First-principles data

Formula  Case  Theory  Remark  Result
Sb solute occupying a host-atom site in the Σ5 (310)/[001] symmetric tilt GB of fcc Cu  one Sb atom per 0.20 nm² of boundary, pulled along its normal at 0 K with the lateral lattice held, 40-site bicrystal 3.6 Å across at its narrowest with boundaries 12 Å apart, strain counted from the clean bicrystal's length, tension positive  r²SCAN  not fully relaxed  normal stress σn (ε = 18%) 8.6 GPa
bcc Mo Σ9(114)[11̄0] symmetric tilt grain boundary containing interstitial B  one B atom per 0.21 nm² of boundary, pulled along its normal at 0 K with the lateral lattice held, 36-site bicrystal 4.5 Å across at its narrowest with boundaries 14 Å apart, strain counted from the clean bicrystal's length, tension positive  r²SCAN  -  normal stress σn (ε = 18%) 38.1 GPa; normal stress σn (ε = 21%) 40.0 GPa; normal stress σn (ε = 21.75%) 40.4 GPa